Calculated properties

the gas-phase dissociation GaH2Et⁻ → GaHEt + H⁻ was studied in ωB97M-V//ωB97X-D3(BJ) (remark: not checked against measurements), where its dissociation energy at 0 K equals 2.74 eV.
Within rev-vdW-DF2, Si2(ads) on Rh(211) (remark: an adsorbate's atoms are at most weakly bonded to each other) is found to have a shortest bond from adsorbate Si to surface Rh of 2.35 Å and a Si-Si bond length within the adsorbate of 2.91 Å.